Q: What does PW91 give for Al2PAs (P-4m2) (P-4m2 ordering, 67% unlike pairs)?
A: The energy difference ΔE with respect to the P-4m2 arrangement having 22% dissimilar-atom pairs is 1.001 meV/atom.